Computed values

HSE06 run on vacancy-compensated Nd-doped Pca2₁ HfO2, Nd on 12.5% of cation sites and vacancies on 3.12% of O sites, fully relaxed (zero stress), one Hf28Nd4O62 SQS realization, single ferroelectric domain, Voigt axes 1 ∥ long lattice vector and 3 ∥ P counted from fluorite (remark: not checked against measurements; the polar phase is strongly distorted) finished: 33 component of the piezoelectric strain tensor d = -0.5 pm/V, 31 component of the piezoelectric strain tensor d = -1.4 pm/V, 32 component of the piezoelectric strain tensor d = -1.1 pm/V, 15 component of the piezoelectric strain tensor d = 1.9 pm/V, 24 component of the piezoelectric strain tensor d = 8.0 pm/V, effective d33,f of a film clamped by its substrate, along c = -1.10 pm/V
HSE06 ΔSCF on r2SCAN+rVV10 geometries run on pristine (0001) facet of α-phase Al2O3, I atom (bonded to Hf, and to Al of the surface; one of 3 alike) of intact adsorbed HfI4, coverage 0.73 × 10¹⁴ cm⁻² (remark: not checked against measurements; at best metastable, as a reacted form is lower) finished: I 3d5/2 core-electron binding energy shift (ΔCEBE) relative to I bound to Hf in an isolated HfI4 molecule = -1.40 eV
r2SCAN+rVV10//rev-vdW-DF2 run on formation of SiBr2Cl* and an adsorbed bromine atom from SiBr3Cl* on silicon-terminated C49-type TiSi2(021) (Miller indices for a < c < b) (remark: the same calculation in rev-vdW-DF2 missed its lab check; DFT didn't follow the whole path) finished: E_a from the adsorbed reactant = 0.53 eV, E_TS relative to the gas-phase reactant = 0.09 eV
CCSD(T)//ωB97X-D3(BJ) run on gas-phase dissociative electron attachment e⁻ + BH2Ph → BHPh⁻ + H (remark: not checked against measurements) finished: thermodynamic energy threshold E_thr at 0 K = 3.85 eV
ωB97M-V//ωB97X-D3(BJ) run on gas-phase dissociative ionization e⁻ + ZnH(OSiMe3) → Zn(OSiMe3)⁺ (rearranged) + H + 2 e⁻ (remark: not checked against measurements) finished: thermodynamic energy threshold E_thr at 0 K = 9.54 eV
r2SCAN-D4//ωB97X-D3(BJ) run on gaseous CH3CHF, name: 1-fluoroethyl radical finished: adiabatic ionization energy = 7.96 eV
PBEsol ΔSCF on r2SCAN+rVV10 geometries run on bare (110) face of RuAl, surface Al atom (bonded to 6 Ru and 3 Al, and to Cl of the adsorbate; level with the adsorbate-free surface's top heavy atom; one of 2 alike) beside reacted Cl2 (split into 2 × Cl (on Al and Ru)), coverage 1.00 × 10¹⁴ cm⁻² (remark: its lab check passed, but had no case like this; its calibration, in a metal, may not carry over; other products may be lower) finished: Fermi-referenced Al 2p3/2 XPS binding energy calibrated to a single measured peak = 72.35 eV
r²SCAN run on sellaite (magnesium fluoride), Cu in an interstitial position (remark: the spin is unsure; a lower state may be missing) finished: number of unpaired spins in charge state +3 = 2, number of unpaired spins in charge state +2 = 1, number of unpaired spins in charge state +1 = 0.0, number of unpaired spins in charge state 0 = 1, number of unpaired spins in charge state -1 = 0.0, Cu local moment for q = +3 (PAW sphere) = 1.15 μ_B
DD-r2SCAN run on m-hafnia, Zr–vacancy complex (Zr_Hf–V_O), O site with Hf coordination number 4 and average bond distance 2.20 Å, supercell moment 0 μB for charge 0, 1 μB for charge -1 (remark: the host also self-traps holes; such values missed their lab check) finished: vertical PL energy, valence band hole captured by the defect at q = -1 = 4.77 eV, vertical photoionization energy for hole emission from charge state 0 = 6.41 eV
PBEsol (partly with r2SCAN force constants) + T-matrix and Boltzmann transport run on silicon (Si), Zn in an interstitial position, 1e20 neutral defects per cm³ at 300 K, in the relaxation time approximation (remark: the same calculation in r2SCAN missed its lab check; from a small supercell, whose images affect the defect strongly) finished: upper cutoff frequency for 50% of the cumulative phonon thermal conductivity = 1.4 THz, phonon mean free path at 50% cumulative thermal conductivity = 1400 nm
LAK on r2SCAN geometries run on amorphous InGaZnO_x (In/Ga/Zn molar ratio 5/1/3), O atom (bonded to 1 Ga and 2 Zn at 1.84 to 1.95 Å), non-defective cell, melt-quench realization 3 (remark: such values missed their lab check; a learned potential made the glass) finished: ¹⁷O quadrupole coupling constant (C_Q) = 4.14 MHz
ωB97X-D3(BJ) run on the product complex of the gas-phase ligand exchange RhF6 + Al(CH3)2Cl → RhClF5 + Al(CH3)2F, quartet finished: r(Rh–F) of the scissile bond = 3.92 Å, Rh–F Mayer BO (bond cleaved in the reaction) = 0.00, r(Al–Cl) of the scissile bond = 4.76 Å, Al–Cl Mayer BO (bond cleaved in the reaction) = 0.00, separation of the rhodium and chlorine atoms between which the reaction forms a bond = 2.16 Å, Rh-Cl Mayer bond order (bond formed by the reaction) = 1.19
RPBE run on C at an interstitial site of the asymmetric 104° (2 -3 5)/(-1 0 -1) grain boundary in NiSi with the MnP structure, site 18 of 147, sorted from most to least stable with an ML potential, 0.79 solute atoms nm⁻² (remark: not checked against measurements; may depend on the cell's size) finished: segregation energy ΔE_seg from the energetically preferred site in bulk NiSi (negative = attractive) = -0.86 eV
rev-vdW-DF2 run on 4-layer stack of H-MoTe2 in AbA BcB CaC AbA stacking, planes listed from the bottom, A/B/C for anions, doped via symmetric top and back gates, Fermi-Dirac smearing of 300 K, atomic coordinates frozen (remark: not checked against measurements) finished: fraction of free carriers localised on layer 1 from the bottom at a hole concentration of 3×10¹³ cm⁻² = 0.17, fraction of free carriers localised on layer 2 from the bottom at a hole concentration of 3×10¹³ cm⁻² = 0.18, fraction of free carriers localised on layer 3 from the bottom at a hole concentration of 3×10¹³ cm⁻² = 0.24, fraction of free carriers localised on layer 4 from the bottom at a hole concentration of 3×10¹³ cm⁻² = 0.41, fraction of free carriers localised on layer 1 from the bottom at a hole concentration of 1×10¹³ cm⁻² = 0.05, fraction of free carriers localised on layer 2 from the bottom at a hole concentration of 1×10¹³ cm⁻² = 0.15
rev-vdW-DF2 run on dissociation of adsorbed SiCl3CH3 into adsorbed CH3 and SiCl3 on Si-terminated ZrSi2(021) (lattice parameters c < a < b) finished: r(C···Si) of the scissile bond in the transition structure = 2.38 Å, transition-state imaginary-mode wavenumber with immobile slab atoms, sign dropped = 482 cm-1, Q_ads^TS (Bader, net) = -0.56 e, ΔZPE‡ (forward) = -0.08 eV
ωB97M-V//ωB97X-D3(BJ) run on gas-phase electron–SiF3O collision process yielding the SiOF2⁺ fragment ion, a neutral F atom and 2 free electrons (remark: not checked against measurements) finished: thermodynamic energy threshold E_thr at 0 K = 15.74 eV
HSE06 run on 4H-silicon carbide, Mn substitutional on Si, Wyckoff 2a site, 4-fold coordinated by C, mean neighbour distance 1.88 Å (remark: this method missed its lab check on levels) finished: PL FWHM (300 K, electron capture, initial charge 0) = 0.45 eV
r²SCAN run on Co impurity at the Σ9 (221)[1-10] symmetric tilt grain boundary in face-centered cubic Rh, 0.87 nm² per solute atom (remark: only its sign was checked against measurements; the host has moments that may be an artifact) finished: ΔW_sep per solute atom (Rice-Wang), solute at the most stable site of either fracture surface, negative for embrittlement = -0.21 eV, segregation-induced change in ideal work of fracture per unit area, solute at its most stable site on either fracture surface = -0.04 J m⁻²
B2GP-PLYP-D3(BJ)//ωB97X-D3(BJ) run on gas-phase ion-pair formation e⁻ + GeCl3(NHtBu) → GeCl2(NHtBu)⁺ + Cl⁻ + e⁻ (remark: not checked against measurements) finished: thermodynamic energy threshold E_thr at 0 K = 7.55 eV
r2SCAN+rVV10 run on bare ruthenium(0001), reaction [CHO2]* + HfCl4 → Cl* + [CHO2]HfCl3* at a full inhibitor layer of HCOOH (bound by HCOOH → CHO2* + ½ H2; 7.6 per nm²), less one molecule per cell,, surface cell area 1.57 nm² finished: Bader partial charge on the reacting Ru atom in the transition-state structure = 0.19 e, Bader partial charge on the reacting O atom in the transition-state structure = -1.26 e, Bader partial charge on the reacting Hf atom in the transition-state structure = 2.60 e, Bader partial charge on the reacting Cl atom in the transition-state structure = -0.46 e
scalar-relativistic r2SCAN run on an isolated pair of neutral O and Kr atoms, lowest electronic state found finished: E(HOMO) at a distance of 2.8 Å = -7.68 eV
r2SCAN ΔSCF on r2SCAN+rVV10 geometries run on gaseous tetrakis(diethylamido)titanium (Ti(NEt2)4), Ti atom (bonded to 4 N), molecule in isolation (remark: less sure for a transition metal in a compound) finished: ΔBE(Ti 2p3/2) vs. gas-phase TiCl4 (reference Ti bonded to 4 Cl) = -4.58 eV, Ti 2p3/2 CLS in the initial-state approximation, relative to Ti bonded to 4 Cl in an isolated TiCl4 molecule = -3.92 eV, final-state contribution to the Ti 2p3/2 core-level shift relative to Ti bonded to 4 Cl in gas-phase TiCl4 = -0.66 eV
LAK on r2SCAN geometries run on amorphous In-Zn oxide (In:Zn = 1:3), O atom (bonded to 4 Zn; 3.14 Å from the defect) at interstitial H (charge -1; as H on metal; nearest metals Zn at 1.6 Å, Zn at 1.8 Å, In at 2.2 Å, Zn at 2.6 Å and Zn at 3.4 Å) (remark: such values missed their lab check; a learned potential made the glass; usually not the lowest form at this charge; includes a lasting rearrangement of the glass) finished: ¹⁷O quadrupole coupling constant (C_Q) = -2.18 MHz
r²SCAN run on amorphous InGaZnO_x (In/Ga/Zn molar ratio 3/1/2), O atom (bonded to 4 In at 2.10 to 2.22 Å), non-defective cell, melt-quench realization 1 (remark: such values missed their lab check; a learned potential made the glass) finished: ¹⁷O quadrupole coupling constant (C_Q) = -1.77 MHz, asymmetry parameter η of the electric field gradient tensor = 0.38